formula  space group  method  formation energy from the elements [eV/atom]
RhSbTeO6  P21  r2SCAN+rVV10  -1.25
Hf₂S₅  No. 51  r2SCAN+rVV10  -1.56